With r²SCAN, we obtain for a Zn atom (bonded to 4 O; 3.29 Å from the defect) at interstitial H (charge +1; as a hydroxyl; nearest metals Ga at 2.5 Å, Zn at 2.5 Å, Zn at 2.6 Å, Zn at 2.7 Å and In at 2.8 Å) in amorphous In-Ga-Zn oxide (In:Ga:Zn = 1:1:4) (remark: not checked against measurements; a learned potential made the glass; without the cell's charged background, about 0.2 eV higher per unit of positive charge; with the core hole its sign may differ) an initial-state Zn 1s binding-energy shift (relative to its element's mean in the defect-free film) of -0.22 eV and an initial-state Zn 1s binding-energy shift (relative to the same atom without the defect) of 0.01 eV.

With r²SCAN, we obtain for a Zn atom (with a share of the trapped electrons; neighbours O at 1.89 and 2.01 Å; nearest metal Ga at 2.48 Å; 1.63 Å from the defect) at an O vacancy (charge 0; the missing O was bonded to 1 Ga and 2 Zn; nearest metals Zn at 1.6 Å, Ga at 1.7 Å, Zn at 1.8 Å, Zn at 2.7 Å and Zn at 3.3 Å) in amorphous InGaZnO4 (remark: not checked against measurements; a learned potential made the glass; with the core hole its sign may differ) an initial-state Zn 1s binding-energy shift (relative to its element's mean in the defect-free film) of 1.35 eV and an initial-state Zn 1s binding-energy shift (relative to the same atom without the defect) of 0.54 eV.

Calculations on a Zn atom (bonded to 4 O; 3.11 Å from the defect) at an O vacancy holding one H (charge +1; as H on metal; the missing O was bonded to 2 Ga and 1 Zn; nearest metals Ga at 1.8 Å, Zn at 2.3 Å, Ga at 2.3 Å, Zn at 3.1 Å and Ga at 3.1 Å) in amorphous In-Ga-Zn oxide (In:Ga:Zn = 1:3:6) with r²SCAN (remark: not checked against measurements; a learned potential made the glass; without the cell's charged background, about 0.2 eV higher per unit of positive charge; with the core hole its sign may differ) yield an initial-state Zn 1s binding-energy shift (relative to its element's mean in the defect-free film) of 0.05 eV and an initial-state Zn 1s binding-energy shift (relative to the same atom without the defect) of 0.01 eV.

With r²SCAN, we obtain for a Zn atom (bonded to 4 O; 2.61 Å from the defect) at interstitial H (charge +1; as a hydroxyl; nearest metals Zn at 2.6 Å, Zn at 2.6 Å, In at 2.6 Å, Zn at 2.8 Å and Zn at 2.8 Å) in amorphous 5:1:6 indium-gallium-zinc oxide (remark: not checked against measurements; a learned potential made the glass; includes a lasting rearrangement of the glass; without the cell's charged background, about 0.2 eV higher per unit of positive charge; with the core hole its sign may differ) an initial-state Zn 1s binding-energy shift (relative to its element's mean in the defect-free film) of 0.20 eV and an initial-state Zn 1s binding-energy shift (relative to the same atom without the defect) of 0.14 eV.

Calculations on a Zn atom (bonded to 3 O and 1 H; to 4 O without the defect; 1.72 Å from the defect) at interstitial H (charge -1; as H on metal; nearest metals Zn at 1.7 Å, Zn at 1.7 Å, Zn at 2.7 Å, In at 2.9 Å and Zn at 3.0 Å) in amorphous 1:1:2 indium-gallium-zinc oxide with r²SCAN (remark: not checked against measurements; a learned potential made the glass; usually not the lowest form at this charge; without the cell's charged background, about 0.2 eV higher per unit of positive charge; with the core hole its sign may differ) yield an initial-state Zn 1s binding-energy shift (relative to its element's mean in the defect-free film) of -0.25 eV and an initial-state Zn 1s binding-energy shift (relative to the same atom without the defect) of -0.03 eV.

With r²SCAN, we obtain for a Zn atom (bonded to 3 O; to 4 O without the defect; 1.85 Å from the defect) at an O vacancy (charge 0; the missing O was bonded to 2 In and 2 Zn; nearest metals Zn at 1.6 Å, Zn at 1.9 Å, In at 2.1 Å, In at 2.5 Å and Ga at 3.4 Å) in amorphous In-Ga-Zn oxide (In:Ga:Zn = 2:1:1) (remark: not checked against measurements; a learned potential made the glass; with the core hole its sign may differ) an initial-state Zn 1s binding-energy shift (relative to its element's mean in the defect-free film) of 0.59 eV and an initial-state Zn 1s binding-energy shift (relative to the same atom without the defect) of 0.69 eV.